DFT results

r2SCAN meta-GGA predicts that the neutral Vac_Mo defect (next to 2 Co, 10 Mo and 2 Ti) in TiMo6Co in C2/m, monoclinic (24-atom host supercell, chemical potentials taken from the elemental phases) has a defect formation energy of 3.0 eV.
GGA-PBEsol gives a CsSmS2(11-20) slab in R-3m, rhombohedral (4.2 Å thick) a spin polarisation near the Fermi level of 100 % and a largest spin moment on one atom of 5.196 μB.
GGA-PBEsol gives TiTaSi in P31m, trigonal a density of states within about 0.4 eV of the Fermi level of 0.789 states/eV per atom.
r2SCAN+D3(BJ) predicts that TiTa5C3 in R3 has a density of states within about 0.4 eV of the Fermi level of 0.427 states/eV per atom.
GGA-PBEsol predicts that Cd2Zn3S2Te3 in R3m, rhombohedral has a volume of 27 Å³ per atom.
GGA-PBEsol gives a (11-20) film of AgCu2 (about 8 Å thick ({211} on the underlying cubic axes), with Pt for the outermost Ag) a density of states within about 0.2 eV of the Fermi level of 0.292 states/eV per atom.
PET-OMAD-S (machine-learned potential) gives the neutral Ti_Au defect in Ti6PtAu in Pm-3, cubic (32-atom host supercell, chemical potentials taken from the elemental phases) a defect formation energy of 2.0 eV.
r2SCAN meta-GGA predicts that YCo4Sn6 in I-42m, tetragonal has a volume of 19 Å³ per atom.
r2SCAN+D3(BJ)-ATM predicts that CaAl2O4 in P2_1/m, monoclinic has a theoretical widest gap near the Fermi level of 5.716 eV and a theoretical gap between filled and empty levels of 5.716 eV.
MS-B86bl gives the Sb_P defect (4-fold site) in Sr2Cu4GeP3 in P-4m2, tetragonal (1 out of 12) (remark: doubtful: it includes the strain energy of another functional's geometry) a substitution energy of 0.1 eV.
PET-OMat-S (machine-learned potential) predicts that a MgHoSn(100) slab in I4/mmm, tetragonal (4.4 Å thick) has a surface energy of 1.0 J/m².
r2SCAN+D3(BJ)-ATM predicts that the Sb_Te defect in 1T-SiTe2 (1 out of 36) (remark: doubtful: it includes the strain energy of another functional's geometry) has a substitution energy of 0.7 eV.
GGA-PBEsol predicts that a Mg3Y4Ru2(110) slab in P2/m, monoclinic (10.2 Å thick) has a surface energy of 1.3 J/m².
r2SCAN meta-GGA gives the Lu_Hf defect in MnHfF6 in R-3, rhombohedral (1 out of 4) a net spin moment of the cell of 19 μB and a largest spin moment on one atom of 4.453 μB.
r2SCAN meta-GGA gives Al substituting for Ga in AuAg4Ga in Amm2 (1 in 6) a substitution energy of -0.1 eV.
DFT-LDA gives the Na_Nb defect in Nb3Te4 in P6_3/m, hexagonal (1 out of 18) a density of states within about 0.4 eV of the Fermi level of 0.469 states/eV per atom.
r2SCAN meta-GGA predicts that Cs3Au2Br in P4/mmm (remark: doubtful) has a mean electron mass of 0.42 electron masses.
GGA-PBEsol gives TiSiO4 in F-43m a mean electronic relative permittivity of 2.598, a long-wavelength refractive index (mean over directions) of 1.612 and a birefringence (extraordinary less ordinary index) of 0.000.
HSE06 hybrid DFT predicts that the (010) surface of Ru3NiAl6 in Amm2 (4.3 Å film) has a theoretical band gap of 0.0 eV.
r2SCAN meta-GGA gives the (100) surface of LaAg2Al2 in I4/mmm (6.7 Å film) a density of states within about 0.2 eV of the Fermi level of 0.704 states/eV per atom.
r2SCAN+D3(BJ)-ATM predicts that the neutral Vac_Al defect in Y3Al2 in P4/mbm, tetragonal (30-atom supercell) has a density of states within about 0.4 eV of the Fermi level of 1.075 states/eV per atom.
GGA-PBEsol gives a SrNiSi(110) slab in P2_13, cubic (8.8 Å thick) a surface energy of 1.1 J/m².
GGA-PBEsol gives a Zr5Mo(101) slab in P4/mmm, tetragonal (9.5 Å thick) a density of states within about 0.2 eV of the Fermi level of 1.480 states/eV per atom.
HSE06 hybrid DFT gives the neutral Nb_Ti defect (site 2 of 2) in NbWTi2O8 in Cmm2, orthorhombic (24-atom supercell) a density of states within about 0.4 eV of the Fermi level of 0.241 states/eV per atom.
GGA-PBEsol predicts that PtPdSi2 in P2_1/m, monoclinic has an energy of formation of -0.7 eV per atom.
HSEsol gives a D019 Fe3Ga(10-10) slab in P6_3/mmc, hexagonal (8.8 Å thick) a theoretical band gap of 0.0 eV.
SCAN+rVV10 predicts that a BaCrO4(110) slab in I4_1/amd, tetragonal (8.3 Å thick) has an ionization potential of 7.1 eV.
optB88-vdW gives a 2D form of HfBiTe in R-3m, rhombohedral (thickness 1 layer) a work function of 4.8 eV.
WC gives the (110) surface of Pt in I4/mmm (16.6 Å film) (remark: doubtful: it includes the strain energy of another functional's geometry) a surface energy of 1.7 J/m². When Pt (phase not stated) is measured, the mean surface energy is 2.28 J/m² (at melting point).
HSE06 hybrid DFT predicts that a CsAgBiCl6(100) slab in C2, monoclinic (10.7 Å thick) (remark: doubtful: the cells may differ in a second way, such as a distortion that only some of them made, so their differences needn't come from the stated change) has a work function of 6.3 eV.
HSE06 hybrid DFT predicts that In2CS in P-4m2, tetragonal has a shear modulus (Hill average) of 40.87 GPa, a Young's modulus (Hill average) of 106.3 GPa, an elastic constant C11 of 167.1 GPa, an elastic constant C12 of 29.76 GPa, an elastic constant C13 of 67.82 GPa and an elastic constant C33 of 132.9 GPa.
HSE06 hybrid DFT gives MgGeSbAs in I2_12_12_1, orthorhombic a volume of 28 Å³ per atom.